Crystal, Case, Theory, Remark, "Infrared intensity I⊥ (per cell, field perpendicular to the surface plane) [km/mol]"
alpha-cristobalite SiO2 (101) surface carrying 4.9 × 10¹⁴ single silanols/cm², "band of the O-H stretch of OH bonded to Si (the higher in wavenumber of 2 such; one mode per cell) at the reacting site after the step Y-O-H* + HfCl4 → Y-O-HfCl3* + HCl (earlier: YCp3 binds at O-H and loses Cp as CpH, then H2O replaces the grafted group's Cp with OH, releasing CpH (twice)), 1.6 nm² cell", r²SCAN+rVV10, "not checked against measurements; one OH had gained or lost an atom beforehand, which the equation doesn't show; the product may have lower forms", 42